{"formula": "ScTiCu2", "sg": "P4/mmm, no. 123", "xc": "r2SCAN", "theoretical band gap [eV]": 0.00}
{"formula": "CaNb2S6", "sg": "C2/m, no. 12", "case": "uniaxial ε_[100] = -3%, ε⊥ = 0", "xc": "N12-SX", "theoretical direct band gap [eV]": 1.876}
{"formula": "HfZr2Ni4Ge4", "sg": "Immm, no. 71", "case": "uniaxial [100] strain of +0.5%", "xc": "PET-OMat-S (machine-learned potential)", "atomic volume [Å^3/atom]": 15.2}
{"formula": "MgIr2O6", "sg": "P-42_1m, no. 113", "xc": "r2SCAN", "calculated density [g/cm3]": 8.664, "average nearest-neighbour interatomic distance [angstrom]": 1.932, "lattice parameter a [angstrom]": 4.538, "cell parameter along the c axis [angstrom]": 9.397}
{"formula": "KNaBeGeCl6", "sg": "R3, no. 146", "case": "(0001) plane strained biaxially by +2%", "xc": "HSE06", "lattice parameter a [angstrom]": 6.952, "cell parameter along the c axis [angstrom]": 21.34, "calculated density [g/cm3]": 1.988, "average nearest-neighbour interatomic distance [angstrom]": 2.321, "shortest bond length from Na to its first coordination sphere [angstrom]": 2.886, "maximum first-shell Na–neighbour separation r_max [angstrom]": 2.982}
{"formula": "C8H6Se2", "sg": "P2_1/c, no. 14", "case": "at 3 GPa", "xc": "HSE06+D3", "theoretical band gap [eV]": 2.99}
{"formula": "Sn3Ge2Si7", "sg": "Cm, no. 8", "case": "uniaxial ε_[001] = +2.4%, ε⊥ = 0", "xc": "PBEsol", "density of electronic states g(E) within roughly 0.4 eV on either side of the Fermi level [states/eV per atom]": 0.142, "energy difference ΔE with respect to the unstrained lattice [meV atom⁻¹]": 4.330, "uniaxial normal stress (compression negative) [GPa]": 2.491}
{"formula": "BeMg3Te4", "sg": "P-4m2, no. 115", "xc": "SevenNet-0 (machine-learned potential)", "remark": "without LO-TO splitting", "highest-frequency Γ mode without LO–TO splitting [cm⁻¹]": 436}